Calculations on Zr6C (space group P-31m) with HSE yield a volume per atom of 21.2 A^3/atom.
With GGA-PBEsol, we obtain for ordered Al0.5Ga0.5N (space group No. 156) a G_VRH of 113.3 GPa, an E_Hill of 285.0 GPa, an elastic stiffness coefficient c11 of 363.0 GPa, an elastic stiffness coefficient c12 of 132.5 GPa and an elastic stiffness coefficient c13 of 98.49 GPa.
Calculations on TiMo3Se2Te6 (space group P3m1) with HSE (remark: doubtful: it includes the strain energy of another functional's geometry) yield an E_form of -0.52 eV/atom.
With r²SCAN, we obtain for LaCN2F (space group Cmcm) a G_VRH of 42.18 GPa, an E_Hill of 111.7 GPa, an isotropic Poisson ratio (VRH) of 0.324, a longitudinal acoustic velocity (polycrystalline average) of 5.716 km s⁻¹ and a polycrystalline shear wave velocity of 2.914 km s⁻¹.
With EAM (force field), we obtain for Ta7Fe (space group No. 229) a longitudinal acoustic velocity (polycrystalline average) of 4.012 km s⁻¹, a polycrystalline shear wave velocity of 1.898 km s⁻¹ and a Debye characteristic temperature from elastic data of 247.2 K.
With rev-vdW-DF2, we obtain for C18H14O2S2 (space group No. 2) (P = 2 GPa) a hole eff. mass (directional harmonic avg.) of 1.359 mₑ.
With PET-OMat-S (machine-learned potential), we obtain for AgCoNi2 (space group Imm2) a softest optical mode frequency at q = 0 (negative if unstable) of 91.82 cm-1.
Calculations on V6O (space group P-31m) with r²SCAN yield an E_form of -0.49 eV/atom.
Calculations on Mn13Fe3 (space group No. 38) with SevenNet-0 (machine-learned potential) yield a B0 of 264 GPa.
With CHGNet 0.3.0 (machine-learned potential), we obtain for Cr2Co3Sn2 (space group No. 160) (biaxially strained by -1% in the (0001) plane) a strain energy Es of 1.339 meV/atom and a ⟨σ∥⟩ (tension positive) of -1.463 GPa.
With BLYP, we obtain for Ta3Ti2W3 (space group No. 71) (uniaxially strained by +1.6% along [001], zero transverse strain) a mean density of states in a window of roughly ±0.2 eV centred on EF of 1.068 states/eV per atom.
With r²SCAN, we obtain for InGaAl3P5 (space group No. 160) a calculated energy gap of 1.45 eV.